Simulation summary

| Compound | Case | Theory | Remark | Quadrupole coupling C_Q of ⁶⁷Zn [MHz] |
|---|---|---|---|---|
| a-InGaZnO4 (low density, 4.75 g/cc) | Zn atom (bonded to 4 O at 1.90 to 1.99 Å), undefected host, quenched structure no. 5 | LAK on r2SCAN geometries | such values missed their lab check; a learned potential made the glass; the sign means little, as η is near 1 | 18.4 |